We ran PET-OMAD-S (machine-learned potential) on Al5GaN6 (space group C2/m) and found that its Debye temperature Θ_D from the average sound velocity is 1043 K. When Cd4Te3S (space group P-43m, No. 215) is calculated with PBEsol, the Debye temperature Θ_D from the average sound velocity is 170.0 K. When CdYO2Br (space group P21/m, No. 11) is calculated with PBEsol, the Debye temperature Θ_D from the average sound velocity is 227.6 K. We ran r²SCAN on In2Ga2P3As (space group Cmm2, No. 35) and found that its Debye temperature Θ_D from the average sound velocity is 342.1 K.